Calculated properties

Task: estimate the r2SCAN result for AcCoSi [P213].
Answer: weight gain in the first step of copper uptake 20.2 %

Q: What does r2SCAN give for Y4HfN5 [I4/m]?
A: The weight gain in the first step of copper uptake is 7.0 %.

Q: What does r2SCAN give for Co3Si5Sb [P-3m1]?
A: The weight gain in the first step of copper uptake is 115.8 %.

Q: What does r2SCAN give for YCoSi [Pnma]?
A: The weight gain in the first step of copper uptake is 90.3 %.